First-principles data

Ag6InGa8 (space group R-3); r2SCAN meta-GGA; calculated electronic band gap 0.0 eV
Zr2TiN2 (space group C2/m); r2SCAN meta-GGA; calculated electronic band gap 0.0 eV
K3U2NpO9 (space group P-3m1); HSE06 hybrid DFT; calculated electronic band gap 3.1 eV
K2BaPbBi2 (space group Pmc2_1); HSE06 hybrid DFT; calculated electronic band gap 0.3 eV